## initially clean TiN(100) with 11.2 O atoms added per nm², recoil ejection of Ti from the surface, kick along the outward normal to the Ti atom, which has 1 Ti-N and 4 Ti-O bonds to the surface and lies 0.42 Å below the highest atom, 0.71 nm² cell at 0 K
r2SCAN molecular dynamics results
remark: not checked against measurements; the free atom's calculated spin isn't the real one's
estimated final outward KE of ejected Ti following a recoil of 23.52 eV: 1.29 eV
estimated final outward KE of ejected Ti following a recoil of 26.28 eV: 4.24 eV